Calculated properties

K2PbO3 (Cmc21) | r²SCAN | maximum phonon wavenumber 617 cm-1 | maximum longitudinal phonon frequency at the Gamma point 617 cm-1 | phonon band center 233 cm-1 | first-moment Debye temperature 446 K | width of the widest forbidden frequency range between phonon bands 62 cm-1 | zero-point energy correction 43.3 meV per atom
Ta3W(PO4)6 (R3) | r2SCAN+U | F_vib(50 K) 93 meV per atom | F_vib(100 K) 92 meV per atom | F_vib(200 K) 84 meV per atom | F_vib(298 K) 70 meV per atom | F_vib(600 K) -5 meV per atom | F_vib(1000 K) -154 meV per atom
Ta2PdS6 (C2/m) | PBEsol + SOC | λ 0.30 | partial λ of the lowest three phonon branches relative to λ_tot 40 % | superconducting transition temperature 0.00 K | anisotropic T_c 0.00 K | electronic heat capacity coefficient renormalised by electron-phonon coupling 4.1 mJ/(K² mol of formula units) | total density of states at E_F (spin up + spin down) 0.15 per eV per atom
Ba3Si2P4 (C2/c) | HSE06 + SOC | carrier concentration n = p in the undoped material at 600 K 5.2e+14 per cm³ | carrier concentration n = p in the undoped material at 900 K 6e+16 per cm³